Calculated properties

r2SCAN+SOC predicts that yttrium at the lanthanum position (Y_La) (9-fold site) in La4NiGa3 in No. 25 (1 in every 16 substituted) (remark: doubtful: it includes the strain energy of another functional's geometry) has an energy of substitution of -0.14 eV.
HSE06 predicts that Pt substituting for Ag (13-fold site) in AgCu2 in C2/m (1 in 12) has an energy of substitution of -0.53 eV.
PBEsol gives gallium at the cobalt position (Ga_Co) in CoAlSi in No. 216 (1 in every 8 substituted) an energy of substitution of 1.05 eV.
r²SCAN gives beryllium at the tin position (Be_Sn) in cadmium stannate in No. 55 (1 in every 4 substituted) an energy of substitution of 3.53 eV.
PET-OMAD-S (machine-learned potential) gives hafnium at the zirconium position (Hf_Zr) (15-fold site) in Zr5Ge3 in No. 193 (1 in every 20 substituted) an energy of substitution of 0.20 eV.
PET-MAD-S 1.6 (machine-learned potential) gives selenium at the phosphorus position (Se_P) (site 1 of 2) in Sc4P3Te in No. 194 (1 in every 18 substituted) an energy of substitution of -0.52 eV.
BLYP predicts that sulfur at the oxygen position (S_O) in double perovskite Ba2ScSbO6 (1 in every 24 substituted) (remark: doubtful: it includes the strain energy of another functional's geometry) has an energy of substitution of 3.97 eV.
r²SCAN predicts that tin at the germanium position (Sn_Ge) (9-fold site) in Ta4Pt5Ge5 in No. 1 (1 in every 10 substituted) has an energy of substitution of 0.10 eV.
HSE06 gives bromine at the oxygen position (Br_O) (site 1 of 7) in Ba3V4O13 in No. 15 (1 in every 26 substituted) an energy of substitution of 3.82 eV.
r2SCAN+rVV10 gives zirconium at the titanium position (Zr_Ti) in MoSi2-type Ti2Pd (1 in every 18 substituted) an energy of substitution of 0.21 eV.
LDA gives O substituting for N in Sc3SnCN in P-3m1 (1 in 6) (remark: doubtful: it includes the strain energy of another functional's geometry) an energy of substitution of -2.15 eV.
HSE06 predicts that hafnium at the calcium position (Hf_Ca) in triclinic CaGe2O5 (1 in every 4 substituted) (remark: doubtful: two programs disagree under PBEsol) has an energy of substitution of 1.62 eV.